Calculated properties

We ran r2SCAN on N_O in amorphous In-Ga-Zn-O (In:Ga:Zn = 3:1:2) (O site with d(O–Ga) = 1.80 Å and d(O–In) = 2.07, 2.24 Å in the defect-free cell) (remark: a learned potential made the glass; not checked against measurements, and a related check on crystals missed; a single hole may be bound too weakly; one site in one model) and found that its correlation energy U is -0.11 eV.

When $\mathrm{O_{i}}$ in beta-trisilicon tetranitride (q = -1, S = 1/2, approximate Cs symmetry) is calculated with HSE06 (remark: this charge is never the stable one), the total spin population on the N atoms is 0.25 electrons, the total spin population on the O atoms is 0.76 electrons and the total spin population on the Si atoms is -0.02 electrons.

We ran B3LYP-D4/C-PCM with no outer waters on aqueous-phase [Al(H$_2$PO$_2$)(H$_2$O)$_5$]2+ (octahedral, singlet, ligand bound by 1 O; ligand, in any protonation state: hypophosphite) and found that its length of the O–H bond to the most positive H atom is 0.972 Å, its ZPVE is 407.9 kJ mol⁻¹ and its CN(Al) is 6.

When $\mathrm{Sc_{i}}$ in diamond cubic elemental silicon (total spin moment of 2 μB in the +1 charge state and 3 μB in the 0 charge state) is calculated with HISS (remark: the spin is unsure; such barriers missed their lab check, and real ones can be far lower), the Marcus barrier for conduction-band electron capture by the +1 charge state is 0.10 eV.